1. CH2OH adsorbate on Ru(0001) with a preadsorbed chd density of 1.9 nm⁻², 1.59 nm² cell, chd: 1,3-cyclohexadiene: optB88-vdW//rev-vdW-DF2 (remark: the same calculation in rev-vdW-DF2 missed its lab check on clean surfaces) formation energy w.r.t. CH4(g) + H2O(g) + H2(g) 0.97 eV
2. an O vacancy near the interface of amorphous Al2O3 on SnO(001), 1.5 Å into the amorphous Al2O3 from interface 2, at a site bonded to 3 Al, Fermi level at the VBM of SnO, against O2 molecules: r²SCAN+rVV10 (remark: one site in one model; a lower structure may be missing; not checked against measurements) E_form(q = +2) 7.82 eV
3. Cu(CH3CH(CH3)NC(CH2)NCH(CH3)CH3) adsorbed on Al/Cu-terminated η2-CuAl(001) (axes b < c < a): r²SCAN+rVV10//rev-vdW-DF2 (remark: the same calculation in rev-vdW-DF2 missed its lab check) formation energy w.r.t. Cu(s) + CH4(g) + NH3(g) + H2(g) 6.61 eV
4. interstitial O near the interface of amorphous HfO2 on amorphous InGa3Zn2O8, 0.0 Å into the amorphous HfO2 from interface 2, bonded to 2 O at charge +2, bonded to 2 Hf + 1 In + 1 Zn at charge -2, Fermi level at the VBM of amorphous InGa3Zn2O8, against O2 molecules: HISS (remark: one site in one model; includes a wider rearrangement of the stack; the defect moves or rebonds away from this site; not converged with the cell's size; not checked against measurements) E_form(q = -1) 3.03 eV, E_form(q = -2) 5.10 eV
5. BOC(CH3)(CHC(CH3)(O)) adsorbed on Ir(100): rev-vdW-DF2 (remark: this method missed its lab check) reaction energy of formation from gaseous BH3, H2O, CH4 and H2 0.95 eV
6. Ni(CO)2 adsorbate on NiAl(100), Al-terminated: optB88-vdW//rev-vdW-DF2 (remark: the same calculation in rev-vdW-DF2 missed its lab check) formation energy w.r.t. Ni(s) + CH4(g) + H2O(g) + H2(g) 1.49 eV
7. interstitial H near the interface of SiO2 on the polar faces of 4H-SiC (model 3), 2.4 Å into the amorphous SiO2 from interface 2, the C face, (000-1), of 4H-SiC against SiO2, bonded to 1 O at charge +1, bonded to 1 O at charge -1, Fermi level at the VBM of 4H-SiC, against H2 molecules: DFT-r2SCAN (remark: one site in one model; its depth differs with its charge; not checked against measurements) E_form(q = +1) -0.46 eV
8. SiF(ads) on Si-terminated t-WSi2(112) (Cl precoverage = 4.8 nm⁻²), A = 1.24 nm²: rev-vdW-DF2 (remark: this method missed its lab check on clean surfaces) formation energy w.r.t. HF(g) + SiH4(g) + H2(g) -1.42 eV
9. AlH(CH3)2Cl on Al/Cu-terminated θ-CuAl2(101): r²SCAN+rVV10//rev-vdW-DF2 (remark: the same calculation in rev-vdW-DF2 missed its lab check; a bond is so stretched that an adsorbate may be little more than its pieces) formation energy w.r.t. Al(s) + CH4(g) + HCl(g) + H2(g) -1.47 eV
10. SiH3SiH2 adsorbed on Rh(211) precovered with 5.6 Cl per nm², 1.07 nm² cell: RPBE//rev-vdW-DF2 (remark: the same calculation in rev-vdW-DF2 missed its lab check on clean surfaces; a bond is so stretched that an adsorbate may be little more than its pieces; an adsorbed state may be short-lived) formation energy w.r.t. SiH4(g) + H2(g) -0.42 eV, weakening of adsorption relative to the clean surface (positive if weaker) 1.47 eV
11. Ni/Si-terminated NiSi(111) with adsorbed CN: r²SCAN+rVV10//rev-vdW-DF2 (remark: the same calculation in rev-vdW-DF2 missed its lab check) formation energy w.r.t. CH4(g) + NH3(g) + H2(g) 2.24 eV
12. O interstitial at SiO2/polar Al0.25Ga0.75N interfaces, 0.5 Å into the amorphous SiO2 from interface 2, the N face, (000-1), of Al0.25Ga0.75N against SiO2, bonded to 2 Si at charge 0, bonded to 1 Ga + 1 Si at charge -2, Fermi level at the VBM of Al0.25Ga0.75N, against O2 molecules: HISS (remark: one site in one model; the defect moves or rebonds away from this site; not checked against measurements) E_form(q = 0) -0.78 eV
13. Al(CH3)F adsorbed on the Al(CH3)-precovered (6.9 nm⁻²), Al/Rh-terminated RhAl(110) surface, A = 1.01 nm²: RPBE//rev-vdW-DF2 (remark: the same calculation in rev-vdW-DF2 missed its lab check on clean surfaces; the layer rearranges into a higher form than its reference, and a lower one may exist; an adsorbed state may be short-lived) formation energy w.r.t. Al(s) + CH4(g) + HF(g) + H2(g) 0.39 eV, weakening of adsorption relative to the clean surface (positive if weaker) 2.23 eV
14. CCHCHCHC on aluminum-terminated D0₂₃-structured ZrAl3(110): RPBE//rev-vdW-DF2 (remark: the same calculation in rev-vdW-DF2 missed its lab check) formation energy w.r.t. CH4(g) + H2(g) 7.76 eV
15. substitutional N on an O site near the amorphous SiO2/amorphous InGaZnO4 interface, 0.3 Å into the amorphous SiO2 from interface 1, at a site bonded to 1 In + 1 Si + 1 Zn, Fermi level at the VBM of amorphous InGaZnO4, against N2 molecules and O2 molecules: DFT-r2SCAN (remark: one site in one model; includes a wider rearrangement of the stack; not converged with the cell's size; not checked against measurements) E_form(q = +3) 2.12 eV, E_form(q = +2) 3.25 eV, E_form(q = -1) 6.09 eV
16. interstitial Si near the interface of HfO2/SiO2 on Si(001), 1.7 Å into the amorphous SiO2 from interface 2, the first interface of SiO2 with HfO2, bonded to 2 O at charge +2, bonded to 3 O + 1 Si at charge 0, Fermi level at the VBM of Si, against Si: HISS (remark: one site in one model; includes a wider rearrangement of the stack; the defect moves or rebonds away from this site; not checked against measurements) E_form(q = 0) 2.89 eV
17. SiBr on Si-terminated Mo3Si(110) with 17.7 preadsorbed Si atoms per nm², A = 1.35 nm²: rev-vdW-DF2 (remark: this method missed its lab check on clean surfaces; the surface itself rearranges; the search may have missed a lower arrangement of the layer) formation energy w.r.t. SiH4(g) + HBr(g) + H2(g) -1.52 eV, weakening of adsorption relative to the clean surface (positive if weaker) 0.05 eV
18. Si/Ti-terminated Ti5Si3(0001) with adsorbed CH2NH2: rev-vdW-DF2 (remark: this method missed its lab check; the program warned about an electronic state) formation energy w.r.t. CH4(g) + NH3(g) + H2(g) -0.83 eV
19. substitutional Mo on an Al site near the amorphous Al2O3/amorphous InGaZnO4 interface, 0.6 Å into the amorphous Al2O3 from interface 2, at a site bonded to 4 O, Fermi level at the VBM of amorphous InGaZnO4, against bcc Mo and fcc Al: DFT-HSE06 (remark: one site in one model; includes a wider rearrangement of the stack; not converged with the cell's size; an unsure charge correction; a hybrid's energy for a metal is a doubtful reference; not checked against measurements) E_form(q = +3) -3.49 eV
20. H interstitial near where Si3N4 meets the (1-100) face of GaN, 4.6 Å into the amorphous Si3N4 from interface 2, bonded to 1 N at charge +1, bonded to 1 Si at charge -1, Fermi level at the VBM of GaN, against H2 molecules: DFT-r2SCAN (remark: one site in one model; not checked against measurements) E_form(q = +1) -2.67 eV, E_form(q = 0) 2.64 eV, E_form(q = -1) 3.74 eV
21. O at an interstitial site in a-InGaZnO4, at a site where it rests at charge 0 as a peroxide ion, with O bonded to Ga at 2.04 Å, Zn at 2.16 Å, In at 2.27 Å, and O bonded to Ga at 2.06 Å, Ga at 2.15 Å, In at 2.42 Å, Fermi level at the conduction band minimum, against ½O2: HSE06 (relaxed in HSE06) (remark: a learned potential made the glass; not checked against measurements, and a related check on crystals missed; one site in one model; a lower form of another sort isn't counted) E_form, charge state -1 0.25 eV
22. oxygen vacancy (V_O) in amorphous aluminum tin zinc oxide with Al:Sn:Zn = 1:2:4, mean over sites, EF = E_CBM, vs. ½O2: DFT-HSE06 (remark: a learned potential made the glass; not checked against measurements) E_form, charge state +2 3.84 eV, E_form, charge state 0 3.27 eV
23. H interstitial near the interfaces of a ZrO2/SiO2/Si(001) gate stack, 2.0 Å into the amorphous ZrO2 from interface 3, the second interface of SiO2 with ZrO2, bonded to 1 O at charge +1, bonded to 2 Zr at charge -1, Fermi level at the VBM of Si, against H2 molecules: DFT-r2SCAN (remark: one site in one model; not converged with the cell's size; its depth differs with its charge; not checked against measurements) E_form(q = -1) 0.48 eV
24. CH3-precovered (3.5 nm⁻²), Si-terminated NiSi2(111) with adsorbed CH2, A = 1.15 nm²: RPBE//rev-vdW-DF2 (remark: the same calculation in rev-vdW-DF2 missed its lab check on clean surfaces) formation energy w.r.t. CH4(g) + H2(g) 1.49 eV, weakening of adsorption relative to the clean surface (positive if weaker) 0.03 eV
25. near-interface V_O, amorphous Al2O3 on 1L MoS2, site with bonds to 3 Al in the amorphous Al2O3 layer, 2.8 Å from interface 2, EF at the top of the monolayer MoS2 valence band, with respect to O2 molecules: r²SCAN+rVV10 (remark: one site in one model; includes a wider rearrangement of the stack; not checked against measurements) E_form(q = +1) 4.34 eV, E_form(q = 0) 6.42 eV
26. Co(CH3CH(CH2)NC(CH3)NCH(CH3)CH3) adsorbed on Co/Si-terminated CoSi(100) precovered with 15.4 Si per nm², A = 1.56 nm²: RPBE//rev-vdW-DF2 (remark: the same calculation in rev-vdW-DF2 missed its lab check on clean surfaces; the surface itself rearranges; the layer rearranges into a higher form than its reference, and a lower one may exist; the layer is metastable) formation energy w.r.t. Co(s) + CH4(g) + NH3(g) + H2(g) 7.68 eV
27. interstitial F in amorphous In-Ga-Zn oxide (In:Ga:Zn = 3:2:1), at a site where it rests at charge -1 as a fluoride ion, with F bonded to Zn at 2.06 Å, Zn at 2.16 Å, In at 2.58 Å, Fermi level at the conduction band minimum, against ½F2: DFT-r2SCAN (remark: a learned potential made the glass; not checked against measurements; one site in one model; includes a lasting rearrangement of the glass) E_form, charge state -1 -3.33 eV
28. interstitial hydrogen near the interface between amorphous La2O3 and the underlying amorphous SiO2, 3.5 Å from interface 2 in a-SiO2, bonded to 1 O for q = +1 and to 1 Si for q = -1, EF at the VBM of a-La2O3, relative to H2 molecules: DFT-HSE06 (remark: one site in one model; not converged with the cell's size; its depth differs with its charge; not checked against measurements) E_form(q = +1) -2.96 eV, E_form(q = -1) 3.32 eV
29. O interstitial near where HfO2 meets the (0001) face of GaN, 0.5 Å into the GaN from interface 1, the Ga face, (0001), of GaN against HfO2, bonded to 4 Ga at charge +1, bonded to 1 Ga + 1 Hf + 1 N at charge 0, Fermi level at the VBM of GaN, against O2 molecules: DFT-r2SCAN (remark: one site in one model; not checked against measurements) E_form(q = 0) 0.49 eV
30. interstitial O near the interface of HfO2/SiO2 on Si0.5Ge0.5(001) strained to Si, 6.7 Å into the Si0.5Ge0.5 from interface 1, the upper (001) face of Si0.5Ge0.5 against SiO2, bonded to 2 Si at charge 0, Fermi level at the VBM of Si0.5Ge0.5, against O2 molecules: DFT-r2SCAN (remark: one site in one model; not converged with the cell's size; not checked against measurements) E_form(q = 0) -3.07 eV
31. interstitial H near the interface of amorphous Al2O3 on ZnO(11-20), 1.8 Å into the amorphous Al2O3 from interface 1, bonded to 1 O at charge +1, bonded to 1 Al at charge -1, Fermi level at the VBM of ZnO, against H2 molecules: DFT-HSE06 (remark: one site in one model; not checked against measurements) E_form(q = 0) 2.43 eV, E_form(q = -1) 4.13 eV
32. N on Si's site near the interface of pseudomorphic Si0.75Ge0.25 on Si(001), 2.4 Å into the Si0.75Ge0.25 from interface 1, at a site bonded to 4 Si, Fermi level at the VBM of Si0.75Ge0.25, against N2 molecules and Si: HISS (remark: one site in one model; not checked against measurements) E_form(q = +1) 1.66 eV, E_form(q = 0) 1.84 eV, E_form(q = -1) 2.73 eV